DFT results

DFT (r2SCAN) predicts that monoclinic Ba2Cu3F14Zn [C2/c] has a B/G of 2.92, a speed of longitudinal sound waves of 4.52 km s⁻¹, a shear-wave speed c_s of 2.19 km s⁻¹, an average speed of sound of 2.46 km s⁻¹, a Debye temperature of 315 K and an amorphous limit of the lattice thermal conductivity of 0.91 W/mK.
r2SCAN+SOC predicts that rhombohedral Cl6In2LaTl [R3] has a spin-splitting energy ΔE (VB) of 0.00 meV and a spin splitting of the conduction band of 160 meV.
r2SCAN+rVV10 gives monoclinic Ba2Bi3Sb2 [C2/m] a ρλ along the worst axis of 66.8 ×10⁻¹⁶ Ω m².
DFT (r2SCAN) predicts that orthorhombic Al5Ba2Cu5 [Amm2] has a lightness (L*) of 81, a color coordinate a* of 2, a CIE b* of 1 and a CIE 1976 a,b chroma of 2.
r2SCAN+rVV10 predicts that monoclinic In2MoO10Te2 [P21/c] has an In 5s electron count per atom (filled states) of 0.5, a centre of gravity of the occupied In 5s states with respect to the top of the valence band of -5.43 eV, an In 5p electron count per atom (filled states) of 0.7, a centre of gravity of the occupied In 5p states with respect to the top of the valence band of -3.86 eV, a Mo 4d electron count per atom (filled states) of 3.4 and a centre of gravity of the occupied Mo 4d states with respect to the top of the valence band of -4.22 eV.
DFT (r2SCAN) gives Y2Cu3Zn5 [P-4m2] an energy width ΔE of the hyperbolic window of 0.00 eV and an average interband ε₂ between 800 and 2500 nm of 44.
r2SCAN+rVV10 predicts that orthorhombic CuScTe5Y2 [Cmc21] has a mean atoms-in-molecules (AIM) charge on Y of 1.84 e, a mean atoms-in-molecules (AIM) charge on Cu of 0.08 e, a mean atoms-in-molecules (AIM) charge on Sc of 1.63 e and a mean atoms-in-molecules (AIM) charge on Te of -1.08 e.
DFT (r2SCAN) predicts that NbV6Mo [Amm2] has a C44 of 32.3 GPa, a C55 of 37.6 GPa and a C66 of 71.3 GPa.